[r2SCAN with spin-orbit coupling] intermetallic Mg2RuSn (Fm-3m, cubic): r²SCAN bandgap Eg with SOC = 0.00 eV
[r2SCAN with spin-orbit coupling] intermetallic Mo3Al8 (C2/m, monoclinic): r²SCAN bandgap Eg with SOC = 0.00 eV
[r2SCAN with spin-orbit coupling] Ge5Te6 (R-3m, rhombohedral): r²SCAN bandgap Eg with SOC = 0.00 eV
[r2SCAN with spin-orbit coupling] GaAs (gallium monoarsenide): r²SCAN bandgap Eg with SOC = 0.94 eV